Computed values

At the r2SCAN on r2SCAN+rVV10 geometries level, a C atom (in C8H23HfN4; bonded to 3 H and N; C-N 1.47 Å; one of 2 alike) of the adsorbed product of the step O-Hf(NEtMe)3* + Me2NNH2 → O-Hf(NEtMe)2(NHNMe2)* + HNEtMe (earlier: Hf(NEtMe)4 binds at O-H and loses NEtMe as HNEtMe) on α-cristobalite SiO2(101) with 4.9 single silanols per nm² (coverage 0.61 per nm²) (remark: the product may have lower forms) shows a net Bader charge of the carbon atom in the ground state of 0.31 e, a QTAIM charge of C in the presence of the core hole, including the hole's charge of -0.80 e, a screening electrons gained by the adsorbate with the core hole (Bader count, which overstates charge transfer) of 0.09 and an initial-state C 1s CLS range over like atoms (max − min) of 0.27 eV.